{"compound": "Ru (0001), bare", "system": "reaction [C4H9S]* + Ru(EtCp)(NC4H4) → EtCp* + [C4H9S]Ru(NC4H4) (Ru(EtCp)(NC4H4) = (ethylcyclopentadienyl)(pyrrolyl)ruthenium) at a full inhibitor layer of butanethiol (bound by BuSH → C4H9S* + ½ H2; 5.7 per nm²), in-plane cell area 1.57 nm², pressure of the gas 10 Pa", "method": "transition-state theory on optB88-vdW//r2SCAN+rVV10", "remark": "not checked against measurements; a structure isn't fully relaxed; an inhibitor lifts off the surface, over an unknown barrier; from a constrained structure, not a true saddle; its electronic state is in doubt; the final products' energy is unknown; with estimated vibrations", "log10 of the net rate per site in s⁻¹, ignoring competing reactions (150 °C)": -65.2, "log10 of the net rate per site in s⁻¹, ignoring competing reactions (250 °C)": -53.0, "log10 of the net rate per site in s⁻¹, ignoring competing reactions (350 °C)": -44.7}
{"compound": "a-SiO2 slab with 4.1 surface OH per nm²", "system": "reaction OH* + EtOH → OEt* + H2O (EtOH = ethanol), in-plane cell area 1.45 nm², pressure of the gas 10 Pa", "method": "transition-state theory on r2SCAN+rVV10", "remark": "this method missed its lab check on sticking probabilities; a higher saddle may lie on the way; one patch of a glass that a learned potential made; the saddle covers only part of the step; the slab has a lower form", "log10 of the net rate per site in s⁻¹, ignoring competing reactions (150 °C)": -4.1, "log10 of the net rate per site in s⁻¹, ignoring competing reactions (250 °C)": -3.5, "log10 of the net rate per site in s⁻¹, ignoring competing reactions (350 °C)": -3.2, "log10 of the net rate per site in s⁻¹, ignoring competing reactions (450 °C)": -2.9}
{"compound": "Cu2O(100) with 5.6 bridging OH/nm² (model of native copper oxide)", "system": "reaction O-H* + Ru(tmm)(CO)3 → O-Ru(CO)3(tmm·H)* (Ru(tmm)(CO)3 = tricarbonyl(trimethylenemethane)ruthenium) at a full inhibitor layer of (dimethylamino)trimethylsilane (bound by SiMe3(NMe2) + H* → SiC3H9* + C2H7N; 2.8 per nm²), in-plane cell area 1.43 nm², pressure of the gas 10 Pa", "method": "transition-state theory on rev-vdW-DF2//r2SCAN+rVV10", "remark": "not checked against measurements; from a constrained structure, not a true saddle; the final products' energy is unknown; with estimated vibrations", "log10 of the net rate per site in s⁻¹, ignoring competing reactions (150 °C)": -46.1, "log10 of the net rate per site in s⁻¹, ignoring competing reactions (250 °C)": -37.5, "log10 of the net rate per site in s⁻¹, ignoring competing reactions (350 °C)": -31.6}
{"compound": "a-Al2O3 slab with 7.2 surface OH per nm²", "system": "reaction GeH4 → GeH3* + H*, in-plane cell area 1.11 nm², pressure of the gas 10 Pa", "method": "transition-state theory on r2SCAN+rVV10", "remark": "this method missed its lab check on sticking probabilities; includes a surface proton's move; one patch of a glass that a learned potential made; the product can fall back, so it assumes a further step that takes 1 s; the slab has a lower form; with estimated vibrations", "log10 of the net rate per site in s⁻¹, ignoring competing reactions (150 °C)": -21.0, "log10 of the net rate per site in s⁻¹, ignoring competing reactions (250 °C)": -19.2, "log10 of the net rate per site in s⁻¹, ignoring competing reactions (350 °C)": -18.0, "log10 of the net rate per site in s⁻¹, ignoring competing reactions (450 °C)": -17.1}
{"compound": "bare TiN(100) surface", "system": "reaction Ru(chd)(CO)3 → C9H7O3Ru* + H* (by C-H scission, on the surface's metal atoms; Ru(chd)(CO)3 = tricarbonyl(1,3-cyclohexadiene)ruthenium) at a full inhibitor layer of acetic acid (bound by AcOH → C2H3O2* + ½ H2; 5.6 per nm²), in-plane cell area 1.78 nm², pressure of the gas 10 Pa", "method": "transition-state theory on optB88-vdW//r2SCAN+rVV10", "remark": "not checked against measurements; from a constrained structure, not a true saddle; its electronic state is in doubt; the final products' energy is unknown; with estimated vibrations", "log10 of the net rate per site in s⁻¹, ignoring competing reactions (150 °C)": -41.6, "log10 of the net rate per site in s⁻¹, ignoring competing reactions (250 °C)": -34.0, "log10 of the net rate per site in s⁻¹, ignoring competing reactions (350 °C)": -28.8}
{"compound": "Mo (110), bare", "system": "reaction MoO2Cl2 → MoO2Cl* + Cl* at a full inhibitor layer of benzotriazole (bound by benzotriazole → C6H5N3*; 2.0 per nm²), in-plane cell area 1.54 nm², pressure of the gas 10 Pa", "method": "transition-state theory on rev-vdW-DF2//r2SCAN+rVV10", "remark": "not checked against measurements; the inhibitors move aside, over an unknown barrier; the product can fall back, so it assumes a further step that takes 1 s; with estimated vibrations", "log10 of the net rate per site in s⁻¹, ignoring competing reactions (250 °C)": -2.5, "log10 of the net rate per site in s⁻¹, ignoring competing reactions (400 °C)": -1.9, "log10 of the net rate per site in s⁻¹, ignoring competing reactions (550 °C)": -1.6}
{"compound": "amorphous HfO2 with 6.7 OH per nm²", "system": "reaction C6H5S* + H* → PhSH at a full inhibitor layer of benzenethiol (bound by PhSH + OH* → C6H5S* + H2O; 4.2 per nm²), 1.19 nm² cell", "method": "transition-state theory on optB88-vdW//r2SCAN+rVV10", "remark": "r2SCAN+rVV10 missed its lab check on layers' densities and losses; one patch of a glass that a learned potential made; the loss may only thin the layer", "log10 of the net rate per site in s⁻¹, ignoring competing reactions (150 °C)": 2.6, "log10 of the net rate per site in s⁻¹, ignoring competing reactions (250 °C)": 5.5, "log10 of the net rate per site in s⁻¹, ignoring competing reactions (350 °C)": 7.5, "log10 of the net rate per site in s⁻¹, ignoring competing reactions (450 °C)": 8.9}
{"compound": "bare Cu(111)", "system": "reaction SiH2(NEt2)2 → C8H21N2Si* + H* (by C-H scission; SiH2(NEt2)2 = bis(diethylamino)silane), 1.48 nm² cell, gas at 10 Pa", "method": "transition-state theory on optB88-vdW//r2SCAN+rVV10", "remark": "r2SCAN+rVV10 missed its lab check on sticking probabilities; assumes that the H is carried off; with estimated vibrations", "log10 of the net rate per site in s⁻¹, ignoring competing reactions (150 °C)": 1.0, "log10 of the net rate per site in s⁻¹, ignoring competing reactions (250 °C)": 0.3, "log10 of the net rate per site in s⁻¹, ignoring competing reactions (350 °C)": -0.2, "log10 of the net rate per site in s⁻¹, ignoring competing reactions (450 °C)": -0.5}
{"compound": "amorphous Si3N4 with 4.3×10¹⁴ cm⁻² NH2 and 4.3×10¹⁴ cm⁻² NH", "system": "reaction [C2F3O2]* + HfCl4 → Cl* + [C2F3O2]HfCl3 at a full inhibitor layer of CF3COOH (bound by CF3COOH + NH2* → C2O2F3* + NH3; 3.4 per nm²), less one molecule per cell,, in-plane cell area 1.16 nm², pressure of the gas 10 Pa", "method": "transition-state theory on ωB97M-V//r2SCAN+rVV10", "remark": "not checked against measurements; its edge-sharing tetrahedra may be unusually reactive; one patch of a glass that a learned potential made; the slab has a lower form; with estimated vibrations", "log10 of the net rate per site in s⁻¹, ignoring competing reactions (150 °C)": -11.6, "log10 of the net rate per site in s⁻¹, ignoring competing reactions (250 °C)": -9.3, "log10 of the net rate per site in s⁻¹, ignoring competing reactions (350 °C)": -8.0}
{"compound": "W (110), bare", "system": "reaction Mo(CO)6 → Mo(CO)5* + CO* at a full inhibitor layer of 1-hexyne (bound by BuCCH → C6H9* + ½ H2; 5.4 per nm²), in-plane cell area 1.48 nm², pressure of the gas 10 Pa", "method": "transition-state theory on rev-vdW-DF2//r2SCAN+rVV10", "remark": "not checked against measurements; from a constrained structure, not a true saddle; the final products' energy is unknown; with estimated vibrations", "log10 of the net rate per site in s⁻¹, ignoring competing reactions (150 °C)": -55.8, "log10 of the net rate per site in s⁻¹, ignoring competing reactions (250 °C)": -45.6, "log10 of the net rate per site in s⁻¹, ignoring competing reactions (350 °C)": -38.7}
{"compound": "amorphous WO3 with 4.1 OH/nm² (model of the native oxide on W)", "system": "reaction O-[C3H9Si]* + Hf(NMe2)4 → O-Hf(NMe2)3* + [C3H9Si]NMe2 (Hf(NMe2)4 = tetrakis(dimethylamido)hafnium) at a full inhibitor layer of (dimethylamino)trimethylsilane (bound by SiMe3(NMe2) + H* → SiC3H9* + C2H7N; 2.7 per nm²), less one molecule per cell,, in-plane cell area 1.46 nm², pressure of the gas 10 Pa", "method": "transition-state theory on HSE06-D3(BJ)//r2SCAN+rVV10", "remark": "not checked against measurements; from a constrained structure, not a true saddle; one patch of a glass that a learned potential made; the constraint may raise the top; with estimated vibrations", "log10 of the net rate per site in s⁻¹, ignoring competing reactions (150 °C)": -29.7, "log10 of the net rate per site in s⁻¹, ignoring competing reactions (250 °C)": -25.1, "log10 of the net rate per site in s⁻¹, ignoring competing reactions (350 °C)": -22.0}
{"compound": "Co (0001), bare", "system": "reaction AcOH → C2H3O2* + H* (by C-H scission; AcOH = acetic acid), in-plane cell area 0.84 nm², pressure of the gas 10 Pa", "method": "transition-state theory on rev-vdW-DF2//r2SCAN+rVV10", "remark": "this method missed its lab check on sticking probabilities; assumes that the H is carried off; with estimated vibrations", "log10 of the net rate per site in s⁻¹, ignoring competing reactions (150 °C)": -0.1, "log10 of the net rate per site in s⁻¹, ignoring competing reactions (250 °C)": -0.1, "log10 of the net rate per site in s⁻¹, ignoring competing reactions (350 °C)": 0.0, "log10 of the net rate per site in s⁻¹, ignoring competing reactions (450 °C)": 0.1}